Relaxed structures from a DFT study of these cases:
- an N vacancy with added F near the interface of pseudomorphic Al0.25Ga0.75N on GaN(0001)
- an N vacancy near the interface of pseudomorphic Al0.25Ga0.75N on GaN(0001)

They can include metastable forms and reference structures, such as a clean host or a free molecule. Learned potentials proposed many of the starting structures, and made any amorphous part.

A periodic cell (Al20FGa140N159), relaxed in r2SCAN:
320
Lattice="12.7344 0 0 0 11.0283 0 0 0 25.7721" pbc="T T T"
N 6.43 1.805 0.586
N 0.043 1.836 0.727
N 3.214 1.831 0.659
N 9.629 1.868 0.745
N 1.61 4.59 0.713
N 4.796 4.575 0.703
N 7.979 4.581 0.71
N 11.173 4.592 0.722
N 0.016 7.347 0.67
N 3.199 7.345 0.714
N 6.377 7.333 0.667
N 9.569 7.332 0.721
N 1.61 10.102 0.711
N 4.79 10.095 0.702
N 11.155 10.104 0.724
N 7.97 10.053 0.756
Ga 1.638 0.913 1.345
Ga 4.825 0.921 1.286
Ga 7.999 0.913 1.301
Ga 6.391 3.63 1.299
Ga 3.203 3.659 1.333
Ga 1.603 6.429 1.341
Ga 4.791 6.413 1.337
Ga 7.963 6.419 1.341
Ga 0.021 9.178 1.342
Ga 3.199 9.183 1.347
Ga 11.196 0.909 1.382
Ga 0.027 3.671 1.361
Ga 9.576 3.694 1.376
Ga 11.172 6.429 1.351
Ga 6.357 9.157 1.364
Ga 9.585 9.163 1.38
N 1.617 0.911 3.299
N 4.802 0.914 3.26
N 7.983 0.908 3.269
N 11.17 0.908 3.322
N 0.017 3.669 3.311
N 3.198 3.665 3.289
N 6.384 3.655 3.268
N 9.568 3.676 3.319
N 1.604 6.427 3.296
N 4.791 6.421 3.292
N 7.968 6.424 3.296
N 11.161 6.427 3.304
N 0.017 9.18 3.297
N 3.199 9.182 3.299
N 6.376 9.174 3.307
N 9.571 9.177 3.319
Ga 0.028 1.832 3.946
Ga 3.213 1.828 3.924
Ga 6.389 1.824 3.917
Ga 9.567 1.829 3.932
Ga 1.612 4.588 3.935
Ga 4.795 4.578 3.918
Ga 7.964 4.584 3.93
Ga 11.162 4.591 3.948
Ga 0.017 7.345 3.942
Ga 3.199 7.343 3.931
Ga 6.377 7.338 3.941
Ga 9.563 7.335 3.942
Ga 1.608 10.101 3.935
Ga 4.788 10.11 3.926
Ga 7.972 10.102 3.927
Ga 11.164 10.097 3.95
N 0.014 1.832 5.896
N 3.198 1.83 5.881
N 6.38 1.829 5.875
N 9.561 1.83 5.887
N 1.604 4.589 5.889
N 4.788 4.586 5.877
N 7.965 4.587 5.886
N 11.154 4.59 5.898
N 0.01 7.346 5.894
N 3.194 7.345 5.886
N 6.376 7.344 5.891
N 9.559 7.342 5.894
N 1.601 10.102 5.889
N 4.784 10.106 5.882
N 7.968 10.103 5.883
N 11.154 10.101 5.899
Ga 1.606 0.912 6.525
Ga 4.788 0.913 6.521
Ga 7.968 0.912 6.523
Ga 11.153 0.913 6.527
Ga 0.012 3.671 6.531
Ga 3.196 3.668 6.52
Ga 6.375 3.666 6.522
Ga 9.558 3.669 6.523
Ga 1.602 6.427 6.527
Ga 4.783 6.423 6.522
Ga 7.966 6.424 6.528
Ga 11.152 6.428 6.532
Ga 0.011 9.184 6.532
Ga 3.194 9.184 6.524
Ga 6.375 9.185 6.521
Ga 9.557 9.183 6.527
N 1.596 0.914 8.479
N 4.78 0.915 8.475
N 7.961 0.914 8.476
N 11.146 0.915 8.48
N 0.003 3.672 8.485
N 3.187 3.671 8.475
N 6.37 3.67 8.478
N 9.553 3.672 8.478
N 1.594 6.429 8.48
N 4.777 6.427 8.476
N 7.962 6.428 8.48
N 11.145 6.43 8.484
N 0.003 9.186 8.483
N 3.187 9.186 8.48
N 6.37 9.186 8.475
N 9.552 9.186 8.482
Ga 0.003 1.832 9.118
Ga 3.187 1.834 9.114
Ga 6.37 1.832 9.116
Ga 9.553 1.834 9.115
Ga 1.596 4.591 9.117
Ga 4.777 4.591 9.115
Ga 7.962 4.59 9.117
Ga 11.143 4.591 9.119
Ga 0.003 7.348 9.119
Ga 3.186 7.346 9.116
Ga 6.369 7.348 9.112
Ga 9.552 7.347 9.12
Ga 1.594 10.106 9.118
Ga 4.779 10.106 9.115
Ga 7.959 10.106 9.117
Ga 11.145 10.106 9.118
N 3.179 1.836 11.065
N 6.363 1.833 11.071
N 9.546 1.836 11.066
N 12.729 1.833 11.072
N 1.589 4.595 11.072
N 4.769 4.595 11.07
N 7.957 4.595 11.072
N 11.135 4.595 11.073
N 3.179 7.348 11.07
N 9.546 7.348 11.074
N 6.363 7.351 11.064
N 12.729 7.35 11.07
N 1.584 10.108 11.072
N 4.774 10.108 11.07
N 7.953 10.109 11.071
N 11.14 10.109 11.073
Ga 1.587 0.918 11.711
Ga 4.769 0.918 11.71
Ga 7.956 0.918 11.711
Ga 11.135 0.918 11.713
Ga 3.178 3.673 11.709
Ga 6.362 3.675 11.699
Ga 9.546 3.672 11.712
Ga 12.728 3.674 11.701
Ga 1.585 6.433 11.712
Ga 4.772 6.433 11.709
Ga 7.952 6.433 11.712
Ga 11.138 6.432 11.715
Ga 3.178 9.188 11.699
Ga 6.363 9.187 11.71
Ga 9.546 9.189 11.703
Ga 12.728 9.187 11.714
N 6.356 3.678 13.645
N 12.72 3.676 13.648
N 3.171 9.191 13.644
N 9.54 9.191 13.649
N 1.607 0.937 13.669
N 4.732 0.937 13.668
N 7.979 0.937 13.67
N 11.098 0.936 13.672
N 3.17 3.642 13.666
N 9.54 3.639 13.67
N 1.548 6.452 13.67
N 4.796 6.454 13.667
N 7.918 6.453 13.671
N 11.161 6.451 13.674
N 6.357 9.155 13.668
N 12.72 9.155 13.673
Al 3.168 1.839 14.268
Ga 6.355 1.839 14.284
Al 9.538 1.839 14.277
Ga 12.718 1.838 14.29
Ga 1.577 4.596 14.286
Ga 4.762 4.598 14.28
Ga 7.95 4.596 14.286
Ga 11.129 4.595 14.291
Ga 3.171 7.353 14.285
Al 6.356 7.354 14.274
Ga 9.539 7.355 14.293
Al 12.721 7.353 14.277
Ga 1.579 10.109 14.286
Ga 4.764 10.107 14.283
Ga 7.947 10.11 14.289
Ga 11.129 10.111 14.295
N 3.158 1.842 16.158
N 9.531 1.84 16.169
N 6.347 1.878 16.239
N 12.709 1.875 16.247
N 1.539 4.58 16.24
N 4.785 4.585 16.233
N 7.917 4.582 16.24
N 11.152 4.579 16.248
N 3.165 7.391 16.239
N 6.353 7.357 16.168
N 9.535 7.395 16.25
N 12.715 7.355 16.171
N 1.603 10.093 16.241
N 4.728 10.088 16.237
N 7.973 10.095 16.244
N 11.091 10.096 16.252
Ga 1.574 0.925 16.843
Ga 4.743 0.922 16.829
Ga 7.946 0.926 16.85
Ga 3.164 3.673 16.838
Al 6.349 3.687 16.827
Al 12.713 3.679 16.845
Ga 1.567 6.439 16.846
Ga 4.765 6.443 16.843
Ga 7.936 6.44 16.849
Al 3.164 9.193 16.84
Ga 11.11 0.927 16.864
Ga 9.531 3.666 16.858
Ga 11.13 6.439 16.853
Ga 6.353 9.188 16.853
Al 9.529 9.197 16.857
Ga 12.714 9.187 16.852
N 6.344 3.702 18.709
N 12.71 3.68 18.736
N 3.159 9.194 18.73
N 1.59 0.94 18.797
N 4.699 0.935 18.775
N 7.956 0.948 18.802
N 11.07 0.945 18.826
N 3.159 3.645 18.791
N 9.527 3.629 18.82
N 1.537 6.457 18.802
N 4.789 6.466 18.798
N 7.907 6.457 18.805
N 11.153 6.453 18.811
N 6.352 9.162 18.812
N 9.521 9.203 18.753
N 12.708 9.156 18.81
Al 3.151 1.844 19.39
Ga 12.704 1.849 19.411
Ga 6.317 1.863 19.358
Ga 1.563 4.596 19.405
Ga 4.756 4.603 19.393
Ga 7.932 4.595 19.406
Ga 11.123 4.59 19.416
Ga 3.162 7.365 19.404
Al 6.349 7.359 19.409
Ga 9.528 7.366 19.413
Al 12.713 7.355 19.409
Ga 1.575 10.11 19.407
Ga 4.747 10.11 19.399
Ga 7.939 10.132 19.443
Ga 11.113 10.111 19.424
Al 9.501 1.831 19.452
N 3.132 1.849 21.274
N 6.246 1.937 21.268
N 4.77 4.604 21.348
N 6.353 7.357 21.301
N 12.717 7.354 21.299
N 9.471 1.813 21.36
N 12.702 1.88 21.366
N 1.535 4.582 21.362
N 7.911 4.579 21.365
N 11.15 4.569 21.377
N 3.162 7.398 21.361
N 9.532 7.396 21.371
N 1.605 10.093 21.366
N 4.723 10.09 21.358
N 7.963 10.133 21.415
N 11.09 10.094 21.386
Ga 4.714 0.932 21.935
Al 6.325 3.703 21.937
Ga 1.57 0.926 21.964
Ga 11.105 0.929 21.985
Ga 3.162 3.673 21.957
Ga 9.525 3.651 21.981
Al 12.719 3.676 21.973
Ga 1.571 6.439 21.968
Ga 4.758 6.448 21.964
Ga 7.938 6.435 21.972
Ga 11.133 6.435 21.965
Al 3.167 9.194 21.968
Ga 6.353 9.192 21.963
Al 9.527 9.2 21.98
Ga 12.719 9.184 21.975
Ga 7.769 0.999 22.096
N 6.348 3.705 23.829
N 1.66 0.927 23.92
N 4.688 0.921 23.889
N 11.241 0.941 23.939
N 3.179 3.632 23.916
N 0.019 3.674 23.869
N 4.795 6.444 23.922
N 7.93 6.43 23.935
N 11.202 6.431 23.925
N 1.562 6.452 23.927
N 0.011 9.14 23.933
N 6.357 9.114 23.931
N 9.591 9.115 23.875
N 3.188 9.18 23.861
N 9.571 3.612 23.95
Ga 6.422 1.776 24.291
F 8.772 0.543 24.422
Ga 0.091 1.846 24.542
Al 3.195 1.838 24.531
Ga 1.602 4.598 24.53
Ga 4.773 4.58 24.521
Ga 7.947 4.557 24.529
Ga 11.179 4.595 24.541
Al 0.014 7.347 24.542
Al 6.351 7.301 24.541
Ga 9.581 7.289 24.538
Ga 3.185 7.354 24.532
Ga 1.608 10.102 24.528
Ga 4.767 10.114 24.521
Ga 11.162 10.102 24.541
Ga 7.984 9.807 24.635
Al 9.827 1.907 24.667

A periodic cell (Al20FGa140N159, charge +2), relaxed in r2SCAN:
320
Lattice="12.7344 0 0 0 11.0283 0 0 0 25.7721" pbc="T T T"
N 3.184 1.836 0.656
N 6.364 1.841 0.71
N 9.547 1.838 0.656
N 12.73 1.84 0.702
N 1.589 4.593 0.703
N 4.777 4.593 0.702
N 7.956 4.596 0.708
N 11.141 4.593 0.702
N 3.181 7.354 0.703
N 6.365 7.355 0.657
N 9.549 7.356 0.702
N 12.732 7.352 0.658
N 1.591 10.108 0.704
N 4.771 10.108 0.711
N 7.959 10.107 0.71
N 11.14 10.11 0.708
Ga 1.592 0.919 1.345
Ga 7.969 0.927 1.344
Ga 3.177 3.671 1.344
Ga 1.583 6.434 1.342
Ga 4.772 6.438 1.347
Ga 7.952 6.442 1.349
Ga 11.152 6.435 1.346
Ga 0.004 9.18 1.345
Ga 4.746 0.909 1.367
Ga 11.148 0.917 1.355
Ga 0.001 3.677 1.355
Ga 6.367 3.703 1.377
Ga 9.552 3.684 1.355
Ga 3.172 9.185 1.358
Ga 6.343 9.174 1.367
Ga 9.574 9.181 1.377
N 1.591 0.92 3.289
N 4.771 0.92 3.297
N 7.957 0.919 3.277
N 11.136 0.92 3.292
N 3.182 3.673 3.289
N 6.365 3.676 3.304
N 9.547 3.673 3.292
N 12.731 3.676 3.296
N 1.587 6.434 3.288
N 4.776 6.434 3.29
N 7.954 6.435 3.291
N 11.141 6.434 3.29
N 3.181 9.19 3.298
N 6.365 9.188 3.297
N 9.548 9.191 3.304
N 12.731 9.188 3.29
Ga -0.001 1.839 3.941
Ga 3.177 1.841 3.947
Ga 6.364 1.837 3.945
Ga 9.549 1.838 3.945
Ga 1.589 4.596 3.938
Ga 4.768 4.597 3.944
Ga 7.96 4.598 3.946
Ga 11.142 4.596 3.941
Ga 6.364 7.348 3.949
Ga 9.55 7.348 3.945
Ga 3.179 7.35 3.94
Ga 12.733 7.352 3.942
Ga 1.588 10.11 3.941
Ga 4.769 10.107 3.948
Ga 7.956 10.11 3.945
Ga 11.145 10.11 3.945
N 3.181 1.838 5.889
N 6.366 1.837 5.886
N 9.546 1.837 5.887
N 12.731 1.837 5.886
N 1.59 4.595 5.885
N 4.773 4.595 5.887
N 7.957 4.596 5.888
N 11.139 4.595 5.886
N 3.181 7.352 5.886
N 6.365 7.352 5.89
N 9.548 7.352 5.888
N 12.732 7.352 5.887
N 1.589 10.109 5.886
N 4.773 10.109 5.889
N 7.956 10.111 5.886
N 11.14 10.11 5.888
Ga 1.588 0.918 6.532
Ga 4.772 0.919 6.533
Ga 7.956 0.919 6.535
Ga 11.14 0.919 6.532
Ga 3.18 3.677 6.532
Ga 6.364 3.676 6.533
Ga 9.549 3.676 6.532
Ga 12.732 3.676 6.531
Ga 1.589 6.432 6.53
Ga 4.771 6.433 6.533
Ga 7.957 6.433 6.535
Ga 11.14 6.433 6.532
Ga 3.18 9.189 6.532
Ga 6.365 9.191 6.534
Ga 9.549 9.19 6.533
Ga 12.732 9.19 6.532
N 1.589 0.919 8.479
N 4.774 0.919 8.48
N 7.956 0.919 8.482
N 11.139 0.919 8.48
N 3.181 3.676 8.48
N 6.365 3.676 8.482
N 9.548 3.676 8.48
N 12.732 3.676 8.481
N 1.589 6.433 8.478
N 4.773 6.433 8.48
N 7.957 6.433 8.482
N 11.139 6.433 8.479
N 3.181 9.19 8.482
N 6.365 9.191 8.481
N 9.548 9.191 8.482
N 12.731 9.191 8.479
Ga 3.181 1.838 9.117
Ga 6.365 1.837 9.122
Ga 9.549 1.838 9.119
Ga 12.732 1.837 9.119
Ga 1.59 4.596 9.118
Ga 4.772 4.596 9.12
Ga 7.958 4.595 9.121
Ga 11.139 4.596 9.119
Ga 3.181 7.351 9.119
Ga 6.365 7.352 9.118
Ga 9.549 7.351 9.12
Ga 12.732 7.352 9.116
Ga 1.588 10.11 9.119
Ga 4.774 10.11 9.121
Ga 7.956 10.11 9.122
Ga 11.141 10.11 9.12
N 3.182 1.838 11.068
N 6.366 1.836 11.076
N 9.548 1.838 11.07
N 12.732 1.836 11.073
N 1.592 4.597 11.072
N 4.772 4.596 11.074
N 7.959 4.596 11.075
N 11.138 4.596 11.073
N 3.182 7.35 11.072
N 6.365 7.353 11.069
N 9.549 7.351 11.074
N 12.732 7.352 11.067
N 1.587 10.111 11.072
N 4.776 10.111 11.075
N 7.955 10.112 11.076
N 11.142 10.111 11.074
Ga 1.591 0.92 11.707
Ga 4.772 0.92 11.71
Ga 7.959 0.92 11.712
Ga 11.139 0.92 11.71
Ga 3.181 3.675 11.708
Ga 6.365 3.676 11.7
Ga 9.549 3.674 11.71
Ga 12.733 3.677 11.697
Ga 1.588 6.434 11.708
Ga 4.774 6.435 11.708
Ga 7.955 6.435 11.708
Ga 11.143 6.435 11.708
Ga 3.181 9.19 11.697
Ga 6.365 9.189 11.71
Ga 9.549 9.191 11.699
Ga 12.733 9.188 11.707
N 12.733 3.677 13.645
N 3.181 9.191 13.646
N 1.621 0.937 13.669
N 4.744 0.938 13.674
N 7.988 0.937 13.677
N 11.109 0.938 13.673
N 3.181 3.641 13.669
N 9.549 3.64 13.674
N 6.365 3.676 13.651
N 1.559 6.452 13.669
N 4.804 6.452 13.67
N 7.926 6.451 13.67
N 11.172 6.452 13.669
N 6.366 9.155 13.674
N 9.548 9.191 13.65
N 12.733 9.155 13.669
Ga 0 1.84 14.276
Al 3.181 1.84 14.265
Ga 6.366 1.839 14.282
Al 9.55 1.839 14.271
Ga 1.59 4.596 14.277
Ga 4.772 4.596 14.277
Ga 7.957 4.596 14.277
Ga 11.143 4.596 14.276
Al -0.001 7.353 14.266
Ga 3.181 7.353 14.278
Al 6.365 7.351 14.266
Ga 9.55 7.351 14.277
Ga 1.59 10.11 14.277
Ga 4.772 10.109 14.276
Ga 7.958 10.11 14.282
Ga 11.143 10.109 14.277
N 3.181 1.84 16.165
N 9.549 1.838 16.177
N 0.001 1.875 16.239
N 1.56 4.578 16.239
N 4.803 4.579 16.24
N 7.927 4.58 16.241
N 11.174 4.579 16.239
N 0 7.353 16.165
N 3.182 7.388 16.24
N 6.365 7.351 16.166
N 9.55 7.387 16.24
N 1.621 10.092 16.24
N 4.741 10.091 16.241
N 11.112 10.091 16.24
N 6.367 1.874 16.254
N 7.988 10.093 16.254
Ga 1.596 0.922 16.832
Ga 4.761 0.92 16.825
Ga 7.965 0.924 16.835
Ga 11.144 0.92 16.826
Al 0.001 3.677 16.829
Ga 3.18 3.671 16.832
Al 6.364 3.684 16.825
Ga 9.552 3.678 16.826
Ga 1.585 6.436 16.833
Ga 4.777 6.437 16.832
Ga 7.953 6.439 16.832
Ga 11.15 6.438 16.831
Ga 0.001 9.182 16.832
Al 3.179 9.189 16.829
Ga 6.359 9.18 16.825
Al 9.556 9.187 16.825
N 0 3.677 18.728
N 6.364 3.687 18.728
N 3.181 9.191 18.729
N 9.558 9.184 18.727
N 1.623 0.937 18.798
N 4.732 0.935 18.797
N 7.992 0.939 18.841
N 11.118 0.936 18.794
N 3.181 3.638 18.799
N 9.553 3.649 18.795
N 1.558 6.453 18.798
N 4.804 6.453 18.799
N 7.925 6.454 18.8
N 11.177 6.454 18.798
N 6.358 9.146 18.798
N 0 9.152 18.798
Ga 6.333 1.863 19.345
Ga 7.963 10.069 19.345
Ga 0.007 1.847 19.389
Al 3.174 1.841 19.391
Al 9.582 1.857 19.357
Ga 1.585 4.595 19.392
Ga 4.77 4.598 19.39
Ga 7.955 4.598 19.388
Ga 11.155 4.598 19.389
Al 6.362 7.345 19.391
Ga 9.555 7.35 19.391
Al 0.002 7.353 19.392
Ga 3.178 7.359 19.391
Ga 1.595 10.106 19.391
Ga 4.761 10.103 19.387
Ga 11.145 10.105 19.388
N 3.182 1.839 21.289
N 9.57 1.851 21.281
N 0 7.353 21.287
N 6.366 7.352 21.29
N 6.354 1.881 21.362
N 12.733 1.877 21.357
N 1.558 4.576 21.358
N 4.806 4.575 21.359
N 7.925 4.576 21.36
N 11.175 4.577 21.357
N 3.181 7.392 21.357
N 9.549 7.391 21.36
N 1.623 10.09 21.358
N 4.741 10.091 21.361
N 7.989 10.078 21.362
N 11.108 10.091 21.359
Ga 7.963 0.922 21.581
Ga 4.75 0.915 21.943
Al 6.365 3.692 21.949
Ga 4.771 6.438 21.947
Ga 11.155 6.438 21.95
Ga 6.349 9.174 21.943
Al 9.564 9.184 21.949
Ga 1.593 0.919 21.951
Ga 11.155 0.914 21.951
Al 0.002 3.677 21.957
Ga 3.177 3.672 21.955
Ga 9.553 3.691 21.952
Ga 1.584 6.436 21.957
Ga 7.952 6.44 21.955
Ga 0.004 9.179 21.956
Al 3.176 9.187 21.959
N 1.617 0.931 23.912
N 4.729 0.931 23.912
N 11.106 0.934 23.913
N 3.181 3.632 23.919
N 9.547 3.641 23.914
N 6.368 3.69 23.852
N 12.733 3.673 23.854
N 1.555 6.454 23.917
N 4.798 6.458 23.91
N 7.921 6.454 23.92
N 11.184 6.451 23.912
N 6.355 9.146 23.913
N 12.73 9.15 23.917
N 3.185 9.194 23.856
N 9.561 9.187 23.851
F 8.135 1.023 23.978
Ga 0.014 1.846 24.529
Al 3.141 1.84 24.537
Ga 1.583 4.598 24.528
Ga 4.742 4.626 24.53
Ga 7.962 4.603 24.541
Ga 11.165 4.604 24.529
Al 6.347 7.319 24.538
Ga 9.571 7.316 24.531
Al 0.005 7.353 24.536
Ga 3.169 7.361 24.529
Ga 1.591 10.102 24.529
Ga 4.753 10.098 24.547
Ga 11.157 10.106 24.54
Al 9.679 1.913 24.58
Ga 6.114 1.995 24.624
Ga 7.968 9.816 24.624

A periodic cell (Al20FGa140N159, charge +3, net moment 1 μB), relaxed in r2SCAN:
320
Lattice="12.7344 0 0 0 11.0283 0 0 0 25.7721" pbc="T T T"
N 3.184 1.836 0.657
N 6.364 1.842 0.711
N 9.548 1.839 0.658
N 12.731 1.84 0.704
N 1.589 4.593 0.704
N 4.777 4.593 0.703
N 7.957 4.596 0.71
N 11.141 4.593 0.704
N 3.182 7.354 0.705
N 6.365 7.356 0.658
N 9.55 7.357 0.704
N 12.732 7.352 0.66
N 1.592 10.109 0.705
N 4.772 10.108 0.712
N 7.959 10.107 0.711
N 11.14 10.109 0.71
Ga 1.592 0.919 1.34
Ga 7.969 0.927 1.339
Ga 0.001 3.677 1.35
Ga 3.177 3.671 1.339
Ga 1.584 6.434 1.337
Ga 4.772 6.438 1.342
Ga 7.953 6.442 1.344
Ga 11.152 6.435 1.341
Ga 0.005 9.18 1.34
Ga 4.747 0.909 1.362
Ga 11.149 0.917 1.351
Ga 6.367 3.703 1.373
Ga 9.552 3.684 1.351
Ga 3.172 9.185 1.353
Ga 6.343 9.175 1.362
Ga 9.574 9.181 1.372
N 1.591 0.92 3.289
N 4.771 0.92 3.297
N 7.957 0.919 3.278
N 11.137 0.92 3.292
N 3.182 3.674 3.289
N 6.365 3.676 3.304
N 9.547 3.673 3.292
N 12.731 3.676 3.296
N 1.588 6.434 3.288
N 4.776 6.434 3.29
N 7.955 6.435 3.291
N 11.141 6.434 3.29
N 3.181 9.191 3.298
N 6.365 9.188 3.297
N 9.548 9.191 3.304
N 12.732 9.188 3.29
Ga -0.001 1.839 3.934
Ga 3.176 1.841 3.94
Ga 6.364 1.837 3.938
Ga 9.549 1.838 3.939
Ga 1.589 4.597 3.931
Ga 4.768 4.597 3.937
Ga 7.959 4.598 3.94
Ga 11.142 4.596 3.935
Ga 6.364 7.349 3.942
Ga 9.549 7.348 3.938
Ga 3.179 7.351 3.933
Ga 12.733 7.352 3.936
Ga 1.588 10.11 3.934
Ga 4.769 10.108 3.942
Ga 7.956 10.11 3.939
Ga 11.145 10.11 3.939
N 3.182 1.838 5.887
N 6.367 1.837 5.885
N 9.548 1.837 5.885
N 12.733 1.837 5.884
N 1.591 4.595 5.883
N 4.774 4.595 5.886
N 7.958 4.596 5.887
N 11.141 4.595 5.884
N 3.183 7.352 5.884
N 6.366 7.352 5.888
N 9.549 7.352 5.886
N 12.733 7.352 5.885
N 1.59 10.109 5.884
N 4.775 10.11 5.888
N 7.957 10.111 5.885
N 11.142 10.109 5.886
Ga 1.591 0.918 6.527
Ga 4.775 0.919 6.528
Ga 7.959 0.919 6.53
Ga 11.143 0.919 6.527
Ga 0 3.676 6.526
Ga 3.183 3.677 6.527
Ga 6.367 3.676 6.528
Ga 9.551 3.676 6.527
Ga 1.592 6.432 6.525
Ga 4.774 6.433 6.528
Ga 7.96 6.433 6.53
Ga 11.143 6.432 6.527
Ga 0.001 9.19 6.527
Ga 3.182 9.189 6.527
Ga 6.367 9.191 6.529
Ga 9.551 9.19 6.528
N 1.589 0.919 8.476
N 4.773 0.92 8.477
N 7.956 0.919 8.478
N 11.139 0.92 8.476
N 3.181 3.677 8.476
N 6.364 3.676 8.479
N 9.547 3.676 8.477
N 12.731 3.676 8.478
N 1.589 6.434 8.475
N 4.772 6.434 8.477
N 7.956 6.433 8.478
N 11.139 6.433 8.476
N 3.181 9.191 8.479
N 6.365 9.191 8.477
N 9.547 9.191 8.479
N 12.731 9.191 8.476
Ga 3.178 1.839 9.117
Ga 6.362 1.838 9.122
Ga 9.546 1.839 9.12
Ga 12.729 1.838 9.119
Ga 1.588 4.597 9.119
Ga 4.769 4.596 9.12
Ga 7.955 4.596 9.121
Ga 11.136 4.596 9.12
Ga 3.178 7.351 9.119
Ga 6.362 7.353 9.119
Ga 9.546 7.352 9.12
Ga 12.729 7.353 9.116
Ga 1.585 10.111 9.119
Ga 4.771 10.111 9.121
Ga 7.953 10.111 9.122
Ga 11.139 10.111 9.12
N 3.182 1.838 11.065
N 6.366 1.836 11.072
N 9.549 1.838 11.067
N 12.732 1.835 11.069
N 1.592 4.597 11.068
N 4.772 4.597 11.07
N 7.959 4.596 11.071
N 11.138 4.596 11.069
N 3.182 7.35 11.069
N 6.365 7.353 11.066
N 9.549 7.351 11.07
N 12.733 7.352 11.063
N 1.588 10.111 11.069
N 4.776 10.111 11.071
N 7.955 10.112 11.072
N 11.143 10.111 11.071
Ga 1.594 0.92 11.713
Ga 4.774 0.92 11.715
Ga 7.961 0.92 11.717
Ga 11.141 0.92 11.715
Ga 0.001 3.676 11.701
Ga 3.184 3.675 11.713
Ga 6.367 3.676 11.704
Ga 9.551 3.674 11.715
Ga 1.591 6.434 11.713
Ga 4.777 6.434 11.713
Ga 7.958 6.434 11.713
Ga 11.145 6.434 11.713
Ga 0.001 9.188 11.713
Ga 3.184 9.19 11.701
Ga 6.368 9.189 11.716
Ga 9.551 9.191 11.704
N 6.365 3.675 13.649
N 12.733 3.677 13.643
N 3.181 9.191 13.644
N 9.548 9.191 13.648
N 1.621 0.937 13.667
N 4.744 0.938 13.672
N 7.988 0.937 13.675
N 11.109 0.938 13.671
N 3.181 3.641 13.667
N 9.549 3.64 13.671
N 1.559 6.451 13.667
N 4.804 6.452 13.668
N 7.926 6.451 13.668
N 11.172 6.452 13.667
N 6.366 9.156 13.672
N 12.733 9.155 13.667
Ga -0.001 1.84 14.283
Al 3.18 1.84 14.271
Ga 6.365 1.839 14.288
Al 9.549 1.839 14.276
Ga 1.589 4.596 14.284
Ga 4.771 4.596 14.283
Ga 7.957 4.597 14.283
Ga 11.142 4.596 14.283
Ga 3.18 7.353 14.284
Al 6.364 7.351 14.271
Ga 9.549 7.351 14.283
Al 12.733 7.353 14.271
Ga 1.589 10.11 14.283
Ga 4.771 10.109 14.283
Ga 7.957 10.11 14.288
Ga 11.142 10.109 14.283
N 3.18 1.84 16.165
N 9.548 1.838 16.177
N 0 1.875 16.238
N 1.56 4.578 16.239
N 4.803 4.579 16.24
N 7.926 4.58 16.241
N 11.174 4.579 16.239
N -0.001 7.353 16.165
N 3.181 7.388 16.24
N 6.365 7.351 16.166
N 9.55 7.386 16.24
N 1.621 10.092 16.239
N 4.741 10.091 16.24
N 11.112 10.091 16.239
N 6.367 1.873 16.253
N 7.988 10.093 16.253
Ga 1.596 0.922 16.837
Ga 4.76 0.92 16.831
Ga 7.965 0.924 16.841
Ga 11.143 0.92 16.832
Al 0 3.677 16.834
Ga 3.18 3.671 16.838
Al 6.364 3.684 16.829
Ga 9.552 3.678 16.832
Ga 1.584 6.436 16.838
Ga 4.777 6.437 16.838
Ga 7.952 6.439 16.837
Ga 11.15 6.438 16.837
Ga 0.001 9.182 16.837
Al 3.179 9.189 16.834
Ga 6.359 9.179 16.831
Al 9.556 9.186 16.829
N -0.001 3.676 18.73
N 6.363 3.687 18.729
N 3.18 9.19 18.73
N 9.557 9.184 18.729
N 1.623 0.937 18.799
N 4.731 0.935 18.798
N 7.991 0.939 18.842
N 11.117 0.935 18.795
N 3.181 3.638 18.8
N 9.552 3.649 18.796
N 1.557 6.452 18.799
N 4.803 6.453 18.8
N 7.925 6.454 18.802
N 11.177 6.453 18.799
N 6.358 9.146 18.799
N -0.001 9.152 18.799
Ga 6.332 1.863 19.349
Ga 7.963 10.069 19.349
Ga 0.006 1.847 19.393
Al 3.173 1.841 19.394
Al 9.582 1.857 19.36
Ga 1.584 4.595 19.396
Ga 4.769 4.598 19.394
Ga 7.954 4.597 19.392
Ga 11.155 4.598 19.393
Al 6.362 7.344 19.394
Ga 9.554 7.35 19.395
Al 0.002 7.353 19.395
Ga 3.177 7.359 19.395
Ga 1.594 10.106 19.395
Ga 4.76 10.102 19.391
Ga 11.144 10.105 19.392
N 3.182 1.839 21.291
N 9.569 1.85 21.284
N -0.001 7.353 21.29
N 6.366 7.352 21.292
N 6.353 1.881 21.364
N 12.732 1.877 21.359
N 1.557 4.576 21.361
N 4.806 4.574 21.361
N 7.925 4.576 21.362
N 11.174 4.576 21.36
N 3.18 7.391 21.359
N 9.549 7.391 21.362
N 1.623 10.09 21.36
N 4.741 10.091 21.363
N 7.988 10.078 21.364
N 11.108 10.091 21.361
Ga 7.962 0.922 21.581
Ga 4.749 0.914 21.944
Ga 4.771 6.437 21.949
Ga 6.349 9.174 21.944
Ga 1.593 0.919 21.952
Ga 11.154 0.913 21.953
Al 0.001 3.677 21.959
Ga 3.176 3.671 21.956
Al 6.365 3.692 21.951
Ga 9.553 3.69 21.954
Ga 1.583 6.436 21.958
Ga 7.952 6.44 21.956
Ga 11.154 6.438 21.951
Ga 0.004 9.179 21.958
Al 3.175 9.187 21.96
Al 9.563 9.184 21.95
N 1.617 0.93 23.914
N 4.729 0.931 23.914
N 11.106 0.934 23.916
N 3.181 3.632 23.921
N 9.546 3.641 23.917
N 6.368 3.69 23.854
N 12.732 3.673 23.857
N 1.555 6.453 23.919
N 4.798 6.458 23.912
N 7.921 6.454 23.922
N 11.184 6.451 23.914
N 6.354 9.147 23.915
N 12.73 9.15 23.92
N 3.184 9.194 23.858
N 9.561 9.187 23.853
F 8.133 1.022 23.986
Ga 0.014 1.845 24.527
Al 3.141 1.84 24.535
Ga 1.583 4.598 24.526
Ga 4.742 4.626 24.528
Ga 7.962 4.603 24.54
Ga 11.164 4.604 24.527
Al 6.347 7.32 24.537
Ga 9.571 7.317 24.529
Al 0.004 7.353 24.535
Ga 3.169 7.361 24.527
Ga 1.591 10.102 24.527
Ga 4.753 10.098 24.546
Ga 11.157 10.106 24.539
Al 9.679 1.913 24.58
Ga 6.116 1.994 24.621
Ga 7.968 9.818 24.622
